- InGaZnO4 (amorphous, quench rate = 3 K/ps), Ga atom (bonded to 4 O; to 5 O without the defect; 2.58 Å from the defect) at an O vacancy (charge +2; the missing O was bonded to 2 In, 1 Ga and 1 Zn; nearest metals Zn at 2.0 Å, In at 2.4 Å, Ga at 2.6 Å, In at 2.8 Å and Zn at 3.2 Å): DFT (r2SCAN) (remark: such values missed their lab check; a learned potential made the glass) ⁷¹Ga quadrupole coupling constant (C_Q) 27.4 MHz, η (EFG) 0.84
- Ga2O3 in the amorphous state, Ga atom (with a share of the trapped electrons; neighbours O at 1.81, 1.93 and 1.95 Å; nearest metal Ga at 2.42 Å; 1.34 Å from the defect) at an O vacancy (charge 0; the missing O was bonded to 3 Ga; nearest metals Ga at 1.3 Å, Ga at 1.8 Å, Ga at 1.9 Å, Ga at 3.2 Å and Ga at 3.4 Å): LAK on r²SCAN geometries (remark: such values missed their lab check; a learned potential made the glass; includes a lasting rearrangement of the glass) ⁷¹Ga quadrupole coupling constant (C_Q) -27.9 MHz, η (EFG) 0.33